Simulation summary

At the DFT-r2SCAN level, Au2GdGe2 (I4/mmm) (remark: doubtful: it includes the strain energy of another functional's geometry) shows an E_f of -0.50 eV/atom.